Computed values

| Formula | Symmetry | Theory | Result |
|---|---|---|---|
| Na$_2$PaPuTe$_4$ | P2/m, No. 10 | r2SCAN+rVV10 | net magnetic moment 0.88 μB/atom |
| Y$_8$Ag$_2$Ga | C2/m, No. 12 | DFT-r2SCAN | electrons per atom (filled shells, Y 4d) 2.1; band centre from the Fermi level (filled shells, Y 4d) -1.19 eV; electrons per atom (filled shells, Ag 4d) 9.7; band centre from the Fermi level (filled shells, Ag 4d) -5.28 eV; electrons per atom (filled shells, Ga 4s) 1.2; band centre from the Fermi level (filled shells, Ga 4s) -6.35 eV |
| Ta$_3$B$_2$P | P6$_3$/mmc, No. 194 | DFT-r2SCAN | electrons per atom (filled shells, Ta 5d) 3.9; band centre from the Fermi level (filled shells, Ta 5d) -3.51 eV; electrons per atom (filled shells, B 2p) 2.6; band centre from the Fermi level (filled shells, B 2p) -3.31 eV; electrons per atom (filled shells, P 3p) 3.6; band centre from the Fermi level (filled shells, P 3p) -4.23 eV |
| Cd$_2$PCl | I$\bar{4}$2d, No. 122 | r2SCAN+rVV10 | energy above hull 61 meV/atom; cohesive energy 2.45 eV/atom; density 4.43 g/cm³ |
| La$_2$Co$_2$Ga$_2$N | C2/m, No. 12 | DFT-r2SCAN | plasma frequency 1.66 eV; rms Fermi velocity 2.53 ×10⁵ m/s; resistivity times mean free path 48.8 ×10⁻¹⁶ Ω m²; lowest plasma frequency 0.97 eV; highest plasma frequency 2.19 eV; resistivity times mean free path along best axis 30.1 ×10⁻¹⁶ Ω m² |
| RhPt2Cu | I4/mmm | DFT-r2SCAN | nearest neighbours (Pt–Cu) 2.70 Å; nearest neighbours (Rh–Pt) 2.70 Å |
| NaTlTiF$_6$ | P312, No. 149 | r2SCAN shifted to the HSE06 gap | refractive index at 589 nm (across c) 1.59; refractive index at 589 nm (along c) 1.60 |
| YHfSn | P4/nmm | DFT-r2SCAN | net magnetic moment 0.02 μB/atom |
| Rb$_4$Ac$_3$PuTe$_8$ | R$\bar{3}$m, No. 166 | r2SCAN+rVV10 | electrons per atom (filled shells, Rb 4p) 6.0; band centre from the valence band top (filled shells, Rb 4p) -10.99 eV; electrons per atom (filled shells, Ac 6d) 1.8; electrons per atom (filled shells, Ac 5f) 0.4; band centre from the valence band top (filled shells, Ac 5f) -2.21 eV; electrons per atom (filled shells, Pu 6d) 2.0 |
| K$_3$CrPu$_2$Se$_6$ | C2/m, No. 12 | r2SCAN+rVV10 | net magnetic moment 1.08 μB/atom |
| Ag$_4$InGa$_2$ | Cmmm, No. 65 | DFT-r2SCAN | electrons per atom (filled shells, Ag 4d) 9.8; band centre from the Fermi level (filled shells, Ag 4d) -5.24 eV; electrons per atom (filled shells, In 5s) 1.3; band centre from the Fermi level (filled shells, In 5s) -5.41 eV; electrons per atom (filled shells, In 5p) 2.2; band centre from the Fermi level (filled shells, In 5p) -3.47 eV |
| Na$_3$LaU$_2$N$_6$ | C2/m, No. 12 | DFT-r2SCAN | electrons per atom (filled shells, La 5d) 1.5; band centre from the valence band top (filled shells, La 5d) -2.32 eV; electrons per atom (filled shells, La 4f) 0.3; band centre from the valence band top (filled shells, La 4f) -1.45 eV; electrons per atom (filled shells, U 6d) 2.0; band centre from the valence band top (filled shells, U 6d) -3.06 eV |